Calculated properties

Formula  Symmetry  Case  Theory  Density of states within about 0.2 eV of the Fermi level [states/eV per atom]
(10$\bar{1}$0) RhB surface  P6$_{3}$/mmc, #194  11.6 Å film  DFT (PBEsol)  0.196